Calculated properties

atomic O adsorbed on Ir(111) precovered with 6.8 CN per nm², 1.03 nm² cell; r²SCAN+rVV10//rev-vdW-DF2 (remark: the same calculation in rev-vdW-DF2 missed its lab check on clean surfaces; the layer rearranges into a higher form than its reference, and a lower one may exist; the search may have missed a lower arrangement of the layer); formation energy relative to H2O(g) and H2(g) 1.36 eV; weakening of adsorption relative to the clean surface (positive if weaker) 0.94 eV